DFT results

| Crystal | Space group | System | Method | Result |
|---|---|---|---|---|
| SrCa3ZnSi7 | P-6m2 | spin-orbit: if heavy | isotropic Eliashberg theory in r2SCAN | superconducting temperature by isotropic Eliashberg theory 12.6 K |
| LiTaI6 | R-3 | temperature: 300 | Boltzmann equation in r2SCAN+rVV10 | mean width of the phonons, as a share of their frequency, at 300 K by the Boltzmann equation in r2SCAN 10.53 % |
| LiInSb4 | F222 | temperature: 600, bands: hse06, carriers: electrons, doping: 19 | phonons at Γ and the response to a field (r2SCAN+rVV10) | static permittivity, as AMSET was given it 18.4; polar phonon's effective energy 19 meV |
| CsPdTe | Pnma | - | PBEsol | shear modulus 6 GPa; Young's modulus 15 GPa |
| TaRe2B | Pnma | - | r2SCAN | bulk modulus 341 GPa |
| Ba4Bi2S | Pbam | (0 0 1)-oriented surface | r2SCAN+rVV10 | surface energy 0.54 J/m² |
| ScCuSn | F-43m | (1 0 0)-oriented surface | r2SCAN | work function 3.77 eV |
| Be2SiC2 | P-4m2 | - | r2SCAN+rVV10 | bulk modulus 220 GPa |
| Na4Tl4Al6Si6O24BrF | P23 | - | HSE06 | calculated least direct gap 5.39 eV |
| iron(III) niobate | C2/m | - | r2SCAN+U | formation energy -2.47 eV per atom |
| Mg2ZnAs2 | I41/acd | (1 1 2)-oriented surface | r2SCAN | surface energy 0.44 J/m² |
| In4TeSe2 | Pnnm | temperature: 300 | r2SCAN+rVV10 | lattice thermal conductivity along c at 300 K by the Boltzmann equation in r2SCAN 0.69 W/(m K) |
| MgNiO2 | P4/mmm | (0 0 1)-oriented surface | r2SCAN | surface energy 1.16 J/m² |
| FeTiTe | F-43m | - | r2SCAN | shear modulus 83 GPa; Young's modulus 212 GPa |
| Ag2Hg3Ge3S6 | I-4m2 | - | r2SCAN+rVV10 | volume 21.9 Å³ per atom |
| Cs2InSnF6 | Fm-3m | - | PBEsol | formation energy -2.39 eV per atom |